Simulation summary

Task: estimate the AM05 result for Li5Al2 (C2/c).
Answer: mean density of states in a window of roughly ±0.4 eV centred on EF 0.330 states/eV per atom